At the DFT (r2SCAN) level, Co2NiCu (11-20) in #156 (7.4 Å thick) shows an E_surf of 2.4 J/m². At the PET-OMat-S (machine-learned potential) level, the (110) surface of Pt3Ni in Pmmm (4.4 Å film) shows an E_surf of 1.6 J/m². According to DFT (r2SCAN), neutral C in an interstitial position (C_i) in TiNbZn2 in #123 (calculated in a cell of 32 atoms) has a max. displacement of host atoms of 0.090 angstrom. According to DFT (PBEsol), Ni incorporated on the vanadium sublattice (Ni_V) (site 1 of 2) in MnV2ZrO6 in #146 (1-in-8 replacement) (remark: doubtful: the moment doesn't fit the electron count, so bands are partly filled on this k-mesh) has a net magnetic moment of the simulation cell (spin only) of 5.5 μB and a max. atomic spin moment m_s of 4.026 μB. At the r2SCAN+rVV10 level, As incorporated on the B sublattice (As_B) in wurtzite boron monophosphide (1-in-24 replacement) shows a substitutional energy of 4.9 eV. According to MACE-MPA-0 (machine-learned potential), V3Mo4 in I4/mmm has a bulk modulus B of 279 GPa. At the DFT (PBEsol) level, Ti2MoP2 in #127 shows a calculated VBM–CBM gap of 0.0 eV. According to DFT (r2SCAN), MgZn6Ga2 (010) in #71 (11.1 Å thick) has an electronic DOS in a window of about ±0.2 eV centered on the Fermi energy of 0.315 states/eV per atom. At the DFT (r2SCAN) level, Te substituting for As in Be2Si2P3As in C2 (1 in 6) shows a substitutional energy of 1.6 eV. At the r2SCAN+SOC level, Zr substituting for W in VW2CN2 in P-6m2 (1 in 8) shows an electronic DOS in a window of about ±0.4 eV centered on the Fermi energy of 0.216 states/eV per atom. According to DFT (r2SCAN), Rh incorporated on the Ag sublattice (Rh_Ag) in delafossite silver aluminium oxide in #166 (1-in-7 replacement) has a net magnetic moment of the simulation cell (spin only) of 0.000 μB and a max. atomic spin moment m_s of 0.000 μB. According to DFT (PBEsol), Li incorporated on the Ti sublattice (Li_Ti) (site 1 of 2) in barium titanium oxide in #20 (1-in-6 replacement) has a net magnetic moment of the simulation cell (spin only) of 3 μB and a max. atomic spin moment m_s of 0.284 μB. According to r2SCAN-L, SnPb6GeSe8 in #8 has a m_e* of 0.24 m_0. According to hybrid DFT (HSE06), GaAl2PAs2 in #12 has a calculated VBM–CBM gap of 0.0 eV. According to MVS, a neutral Sb vacancy (V_Sb) in In5As3Sb2 in #12 (calculated in a cell of 30 atoms) (remark: doubtful: the run may have ended in a false, metastable or unconverged electronic or spin state) has an electronic DOS in a window of about ±0.4 eV centered on the Fermi energy of 0.283 states/eV per atom. At the DFT (PBEsol) level, TaFeGe in #186 shows an enthalpy of formation of -0.3 eV per atom.